Simulation summary

* intermetallic Pd₂Ag₅ (C2/c): PBEsol ΘD (elastic) 260.7 K
* intermetallic V₃Ir₅ (Amm2): r2SCAN ΘD (elastic) 435.4 K
* ordered Mg₀.₈₇₅Zn₀.₁₂₅Se₀.₁₂₅Te₀.₈₇₅ (Pmm2): HSE06 ΘD (elastic) 205.3 K
* NbMoSi (niobium molybdenum silicide) (Pnma): PBEsol ΘD (elastic) 482.5 K
* ordered CaSnSe₁.₅S₀.₅ (I4/mmm): r2SCAN ΘD (elastic) 286.6 K
* intermetallic Nb₂NiPt (C2/m): PET-OMat-S (machine-learned potential) ΘD (elastic) 262.5 K
* ScWO4 (Cmmm): PBEsol ΘD (elastic) 522.6 K
* intermetallic Cu₂Pd₈Pt (C2/m): MACE-MPA-0 (machine-learned potential) ΘD (elastic) 287.0 K
* Ir7NiSn4 (C2/m): SevenNet-l3i5 (machine-learned potential) ΘD (elastic) 234.9 K
* K2TlPO4 (Imm2): PBEsol ΘD (elastic) 240.0 K
* intermetallic Hf₂Ni₃Cu₄ (C2/m): PBEsol ΘD (elastic) 387.6 K
* Mg6Sn2O (P-3m1): PBEsol ΘD (elastic) 323.2 K
* Cs₂ZnCl₃F₂ (Amm2): SevenNet-l3i5 (machine-learned potential) ΘD (elastic) 142.3 K
* wurtz-stannite Ag₂CdSnS₄: PET-OMAD-S (machine-learned potential) ΘD (elastic) 205.1 K
* TiTaNi₂Al₃Si (Pmm2): MACE-MPA-0 (machine-learned potential) ΘD (elastic) 408.8 K
* ordered AgAlS₁.₅Te₀.₅ (C2): PET-MAD-S 1.6 (machine-learned potential) ΘD (elastic) 233.3 K